Simulation summary

Cl loss from SiBr2Cl2* to give SiBr2Cl* and Cl* on the Si-terminated (210) facet of TiSi (axis convention b < c < a) by RPBE//rev-vdW-DF2 (remark: not checked against measurements) -> reaction energy (each species adsorbed separately) -1.40 eV
beta-Si3N4 in P63/m, Cr on Si's site, charge +1, spin 1/2, about Cs symmetry, nucleus: Si with 4 N at 1.72 to 1.76 Å, 3.04 Å from the atom with the most spin, mean of 3 alike by DD-PBE0 on HSE06 geometries (remark: the isotropic part lacks core polarization) -> isotropic ²⁹Si hyperfine coupling a -21.1 MHz, axial ²⁹Si hyperfine coupling b (A∥ = a + 2b) -1.71 MHz
reaction TiF4* + Si* → TiF3* + SiF* on Si-terminated C54-TiSi2(111) precovered with 8.8 Si per nm², 1.36 nm² surface supercell by harmonic transition-state theory on rev-vdW-DF2 (remark: this method missed its lab check on clean surfaces' barriers; the barrier may be too low, as DFT didn't follow the whole path; DFT didn't follow the whole path) -> log10 of the forward rate constant in s⁻¹ (200 °C, per site at unit coverages) 9.3, log10 of the forward rate constant in s⁻¹ (300 °C, per site at unit coverages) 9.8, log10 of the forward rate constant in s⁻¹ (400 °C, per site at unit coverages) 10.2, log10 of the backward rate constant in s⁻¹ (300 °C, per site at unit coverages) 9.1
wurtzite beryllium monoxide, fluorine substitutional on oxygen (F_O), charge +1, atom: O with 4 Be at 1.58 to 1.68 Å, 2.7 Å from the defect by r²SCAN -> Bader charge of O (ground state) -1.72 e, change in the Bader charge of O (from the perfect crystal) 0.00 e
[CuF3(H2O)]- (solvent: water), square planar, doublet by B3LYP-D4/C-PCM with no outer waters -> O-H bond length of the most positive H 0.972 Å, zero-point energy 76.4 kJ/mol, coordination number of Cu 4
reaction TaH(Cp)* → TaH* + (Cp)* on Si-terminated TaSi2(10-12) by r²SCAN+rVV10//rev-vdW-DF2 (remark: the same calculation in rev-vdW-DF2 missed its lab check) -> activation barrier from the adsorbed reactant 3.20 eV
NH2NH* → NHNH* + H* on Ru(0001) precovered with 11.8 O/nm², 1.02 nm² surface supercell by optB88-vdW//rev-vdW-DF2 (remark: not checked against measurements) -> reaction energy (each species adsorbed separately) 1.05 eV
rearranged F-bearing amorphous HfO2 surface in which 2.5 O atoms per nm² have each been replaced by 2 F, reaction O(surface) + 2 HF(g) → 2 F(surface) + H2O(g), surface unit cell of 1.20 nm² by r²SCAN+rVV10 (remark: not checked against measurements; a rebuilt layer, which a real surface needn't reach; one patch of a glass that a learned potential made; the slab may be too thin) -> mean reaction energy (from zero up to this coverage) -1.69 eV, mean reaction energy (from 1.7 per nm² up to this coverage) -1.69 eV
amorphous Ga2O3, Ga atom (bonded to 5 O; 3.50 Å from the defect) at interstitial H (charge +1; as a hydroxyl; nearest metals Ga at 2.5 Å, Ga at 2.7 Å, Ga at 2.8 Å, Ga at 2.8 Å and Ga at 2.8 Å) by HSE06 on r²SCAN geometries (remark: such values missed their lab check; a learned potential made the glass) -> quadrupole coupling C_Q of ⁷¹Ga 16.5 MHz
amorphous InGaZnO4 (cooled at 3 K/ps), In atom (bonded to 6 O; 3.79 Å from the defect) at an O vacancy (charge 0; the missing O was bonded to 2 Ga and 1 Zn; nearest metals Zn at 1.4 Å, Ga at 1.6 Å, Ga at 2.6 Å, Ga at 3.2 Å and Zn at 3.5 Å) by r²SCAN (remark: such values missed their lab check, which had only other elements; a learned potential made the glass) -> quadrupole coupling C_Q of ¹¹⁵In 167 MHz, field-gradient asymmetry η 0.07
regular O atom near the interface of an amorphous Al2O3 film on a bixbyite In2O3(001) surface, 5.2 Å into the amorphous Al2O3 from interface 1, total charge +1, reaction: among the atoms of O-H, a step that breaks Al-O, Al-O and O-H and forms In-O, Al-O, Al-O, Al-O and O-H by r²SCAN + harmonic transition-state theory (remark: one path at one site in one model; a more direct path may be much lower; only H's modes are counted; no tunnelling; not checked against measurements) -> kinetic isotope effect on the forward rate, hydrogen over deuterium (at 125 °C) 3.7, kinetic isotope effect on the forward rate, hydrogen over deuterium (at 400 °C) 2.3, kinetic isotope effect on the reverse rate, hydrogen over deuterium (at 125 °C) 3.5, kinetic isotope effect on the reverse rate, hydrogen over deuterium (at 400 °C) 2.3
gaseous CH3SiClSiCl2CH3 by ωB97M-V//ωB97X-D3(BJ) (remark: not checked against measurements) -> adiabatic ionization energy (the cation is rearranged) 6.67 eV
fifth transition state in the aqueous cleavage of the Si-O bond of SiF3-OSiH3 (a cluster model of SiO2) by water (helped by NH3), 3 further explicit waters, etchant at 1 mol/L, associative path; at this point: Si-O breaks by ωB97M-V/SMD//B3LYP-D4 -> Si-O Wiberg bond order (bond to the leaving group) 0.13, intrinsic atomic orbital charge on the central Si 1.97 e, intrinsic atomic orbital charge on the leaving O -0.89 e
Heusler Rh2CuSn by r²SCAN+SOC + Boltzmann transport (remark: the same calculation in r2SCAN missed its lab check) -> phonon-limited resistivity at 295 K 4.84 μΩ cm, phonon-limited resistivity at 373 K 6.18 μΩ cm, phonon-limited resistivity at 673 K 11.1 μΩ cm
ionization of [TiOCl2(H2O)3] in water to its conjugate base [TiOCl2(OH)(H2O)2]⁻ and H⁺ by ωB97M-V/SMD//B3LYP-D4 with 12 explicit outer waters plus a DLPNO-CCSD(T) correction found without them (remark: the same calculation in ωB97M-V/SMD missed its lab check; the method's mean absolute error on like measurements is 1.9 log units) -> pKa at 25 °C 7.3
reaction Mo(N(CH3)2)3(NH)* → Mo(HN(CH3)2)(N(CH3)2)2N* on Mo/N-terminated β-Mo2N(001) by RPBE//rev-vdW-DF2 -> activation barrier from the adsorbed reactant 1.33 eV
amorphous InGaO_x (In/Ga = 3/1), In atom (bonded to 5 O at 2.04 to 2.35 Å), undefected host, quenched structure no. 3 by LAK on r²SCAN geometries (remark: such values missed their lab check, which had only other elements; a learned potential made the glass; the sign means little, as η is near 1) -> quadrupole coupling C_Q of ¹¹⁵In -260 MHz
Si-doped o-ZrO2 (Pca2₁) at 12.5% of the cation sites, with the dopants layered in successive adjacent cation planes perpendicular to a, fully relaxed Zr28Si4O64 supercell by HSE (remark: not checked against measurements) -> Hill bulk modulus 202 GPa, Hill shear modulus 91 GPa
gas-phase ion-pair dissociation e⁻ + TaCl2Br3 → TaClBr3⁺ + Cl⁻ + e⁻ by PBE0-D3(BJ)//ωB97X-D3(BJ) (remark: not checked against measurements) -> thermochemical threshold energy at 0 K 6.98 eV
sulfur replacing aluminum at a Σ5 (210)[001] symmetrical tilt boundary in CsCl-structured RuAl, areal solute density 2.51 atoms/nm² by PBEsol + Landauer transport (remark: the same calculation in r2SCAN missed its lab check on pure metals' clean boundaries; may not be converged) -> specific resistance added to the clean boundary's 0.66 fΩ m², specific resistance 2.36 fΩ m², mean electron reflection probability 76.0 %, Landauer conductance per area 0.3220 ×10¹⁵ S/m²
substitutional nitrogen impurity (N_O) in amorphous In-Ga-Zn-O of composition In:Ga:Zn = 1:3:2, O site with d(O–Ga) = 1.84 Å, d(O–Zn) = 1.88 Å, d(O–In) = 2.22 Å in the defect-free cell by HSE (remark: a learned potential made the glass; not checked against measurements, and a related check on crystals missed; one site in one model) -> reaction energy of filling the O vacancy (negative if favourable) (from ½N2, charge 0 when empty and -1 when filled, Fermi level at the conduction band minimum) -0.56 eV, reaction energy of filling the O vacancy (negative if favourable) (from ½N2, charge +2 when empty and -1 when filled, Fermi level at the conduction band minimum) -1.40 eV
Si-N cleavage by F⁻(aq) + NH4⁺(aq) in Si(NH2)3-N(SiH3)2 (SiN cluster model), with 3 extra water molecules treated explicitly, 1 mol L⁻¹ preassembled etchant, via an associative pathway by LC-ωPBE-D3(BJ)/SMD//B3LYP-D4 (remark: this method missed its lab check) -> Gibbs energy of the third intermediate relative to the separated reactants (adduct, 25 °C) -16.9 kJ/mol, Gibbs energy of the fourth transition state relative to the separated reactants (Si-N breaks, 25 °C) 58.5 kJ/mol, Gibbs energy of the product complex relative to the separated reactants (25 °C) -37.9 kJ/mol
the gas-phase dissociation TiPhCl3⁻ → TiPhCl2 + Cl⁻ by ωB97M-V//ωB97X-D3(BJ) (remark: not checked against measurements) -> dissociation energy at 0 K 3.05 eV
B3 aluminium antimonide, magnesium in an interstitial position (Mg_i) by HSE (remark: the guest may have taken a host atom's site) -> distance from the Mg atom to its nearest neighbour, Sb (charge 0) 2.64 Å